DFT results

Si₄C₃Ge (#215), B atom occupying a C lattice site (B_C), 1 in every 12 substituted | PBE | substitution energy: 0.14 eV